First-principles data

[DFT-r2SCAN] wolframite-type ZnWO4, Ti at the W position, on 1 of 4 sublattice sites: net spin magnetisation per cell = 2 μB, max. atomic spin moment ms = 0.353 μB
[DFT-r2SCAN] Hf3SnO8 [P2], Bi at the Hf position (site 1 of 3), on 1 of 6 sublattice sites: net spin magnetisation per cell = 1 μB, max. atomic spin moment ms = 0.158 μB
[WC] Al8As3Sb5 [Pm], neutral Al vacancy (site 4 of 6), 64-atom cell (remark: doubtful): net spin magnetisation per cell = 0.303 μB, max. atomic spin moment ms = 0.069 μB
[DFT-PBEsol] MgZn3O4 [Pmc21], N at the O position (site 1 of 4), 12.5% N doping (remark: doubtful: the moment doesn't fit the electron count, so bands are partly filled on this k-mesh): net spin magnetisation per cell = 0.750 μB, max. atomic spin moment ms = 0.324 μB
[DFT-r2SCAN] Mg2VO3 [C2/m], neutral vanadium-on-Mg antisite defect, 48-atom supercell (remark: doubtful: the run may have ended in a false, metastable or unconverged electronic or spin state): net spin magnetisation per cell = 1 μB
[DFT-r2SCAN] Cs4Cl3Br [Pm-3m], neutral Cl vacancy, 32-atom cell: net spin magnetisation per cell = 1 μB, max. atomic spin moment ms = 0.022 μB
[PBEsol+SOC] SrClBr [P4/nmm], neutral interstitial Br, 24-atom supercell: net spin magnetisation per cell = 0.959 μB, max. atomic spin moment ms = 0.281 μB, maximum absolute m_orb over all atomic sites = 0.222 μB
[DFT-HSE06] MgV2O4 [I41/amd], Bi at the vanadium position, on 1 of 8 sublattice sites: net spin magnetisation per cell = 2 μB, max. atomic spin moment ms = 1.642 μB